Calculated properties

r2SCAN+D3(BJ) run on CdTe (cadmium telluride) [Pbca], (010) facet, thickness t = 18.4 Å finished: electron affinity = 3.92 eV [lab value: CdTe (F-43m): electron affinity 4.4 eV (approximate value)]
DFT (r2SCAN) run on Nb4NiAs [P4/mcc] finished: volume = 16.3 Å³ per atom
HSE03+SOC run on KRhTe₂ [P-3m1], (10-10) facet, thickness t = 17.7 Å finished: computed smallest direct gap = 0.848 eV
optB86b-vdW run on YPd3Ga4 [P4/mmm] finished: density of states within about 0.4 eV of the Fermi level = 0.483 states/eV per atom
hybrid DFT (HSE06) run on Rb₅ClI₄ [Immm], (001) facet, thickness t = 12.7 Å finished: ionization potential = 5.57 eV
PET-OMat-S+D3(BJ) (machine-learned potential) run on Sr2MgZnBi4 [C2], neutral Zn-on-Mg antisite, 32-atom cell, from the pure elements finished: defect formation energy = 0.67 eV
DFT (r2SCAN) run on Cr₄AlTe₈ [F-43m], (001) facet, thickness t = 11.1 Å finished: mean distance to the nearest neighbour = 2.655 Å, distance between the film's outermost nuclei = 8.830 Å, shortest distance between two atoms = 2.599 Å
PET-OMat-S (machine-learned potential) run on WMoNi₂ [P4/mmm], vanadium incorporated on the tungsten sublattice, substitution level 1/8 finished: substitution energy = -0.57 eV
hybrid DFT (HSE06) run on ZnIr₂Sn₂ [P-3m1], neutral iridium antisite on the zinc site, vs. pure elements, 30 atoms/cell (remark: doubtful: it includes the strain energy of another functional's geometry) finished: defect formation energy = 1.51 eV
r2SCAN+SOC run on Nb₃B₂ [P4/mbm], (101) facet, thickness t = 4.3 Å (remark: doubtful: it includes the strain energy of another functional's geometry) finished: surface energy = 3.40 J/m²
r2SCAN+D4 run on InAlAsSb [Pmn2₁], neutral vacancy on the indium sublattice, supercell of 32 atoms (remark: doubtful) finished: net spin moment of the cell = 0.380 μB, largest spin moment on one atom = 0.260 μB
DFT (PBEsol) run on ScIn₂N₃ [Immm] finished: energy of formation = -0.53 eV per atom